Simulation summary

At the r²SCAN level, a (110)-oriented Ni6SiAs surface (No. 63) (no spin) shows an E_vac − EF of 4.66 eV. According to r²SCAN, the (103) surface of YWC2 (Pnma) has an E_vac − EF of 3.36 eV. According to r²SCAN, the (103) surface of Pd2NbAl (P4/mmm) has an E_vac − EF of 4.53 eV. At the PBEsol level, a (11-23)-oriented Ta5N6 surface (No. 193) shows an E_vac − EF of 3.90 eV. At the r²SCAN level, a (201)-oriented BaPd2Bi surface (No. 62) shows an E_vac − EF of 3.28 eV. At the r²SCAN+rVV10 level, a (10-12)-oriented Sc3Zr2Sb3 surface (No. 193) shows an E_vac − EF of 3.71 eV. According to r²SCAN, the (001) surface of Ba5GeBr4 (I4/m) has an E_vac − EF of 1.69 eV. At the r²SCAN level, a (110)-oriented BaHg surface (No. 221) shows an E_vac − EF of 2.49 eV. According to r²SCAN+rVV10, a (201)-oriented LaSnO surface (No. 129) has an E_vac − EF of 3.12 eV. At the r²SCAN level, a (12-32)-oriented Hf2AuAl3 surface (No. 166) shows an E_vac − EF of 4.06 eV. At the r²SCAN level, a (001)-oriented Mg3Ir2P2 surface (No. 71) shows an E_vac − EF of 3.75 eV. At the r²SCAN level, a (111)-oriented ZrMoAl6 surface (No. 123) shows an E_vac − EF of 4.14 eV. According to r²SCAN, a (10-10)-oriented GaHf3N2 surface (No. 194) has an E_vac − EF of 3.31 eV. At the r²SCAN level, a (111)-oriented Ta3Ru4Cu surface (No. 47) shows an E_vac − EF of 4.41 eV. At the r²SCAN level, a (311)-oriented BaAg2Zn3 surface (No. 63) shows an E_vac − EF of 3.43 eV. According to r²SCAN, the (101) surface of Nb5Si4 (P41212) has an E_vac − EF of 4.69 eV.